TaNbC2 [P-6m2], at 5 GPa; optB88-vdW; DOS near EF (about ±0.2 eV): 0.394 states/eV per atom; average Fermi velocity: 4.482 10⁵ m/s
Mg2PN3 [Cmce]; hybrid DFT (HSE06); calculated lowest direct band-gap energy E_dir: 4.600 eV
tetragonal zinc indium antimonide Zn₂InSb₂ [I4/mmm], -2.4% biaxial strain parallel to (110); hybrid DFT (HSE06); average volume per atom: 24.9 Å³/atom
Sc4AgNi2Zn [R-3m]; DFT-PBEsol; DOS near EF (about ±0.2 eV): 0.749 states/eV per atom; isotropic shear modulus μ (Hill approximation): 36.37 GPa; Young's modulus E in the Hill approximation: 97.55 GPa; second-order elastic constant C11: 155.0 GPa; second-order elastic constant C12: 78.77 GPa; second-order elastic constant C13: 75.13 GPa
Ag12CuIn3 [P4/mmm], +1.2% uniaxial strain along [110]; DFT (r2SCAN); calculated energy band gap: 0.00 eV
monoclinic vanadium molybdenum telluride V₂MoTe₆ [C2/m], uniaxial [100] strain of +1.5%; HSE06+D3(BJ); average volume per atom: 22.8 Å³/atom
Hf6Bi2As [P-62m]; DFT-PBEsol (remark: without LO-TO splitting); highest phonon wavenumber at q = 0 (without LO–TO splitting): 272 cm^-1
C4H4Br2 [P-1], on the lattice of C4H4I2; evGW0@r2SCAN; calculated lowest direct band-gap energy E_dir: 6.259 eV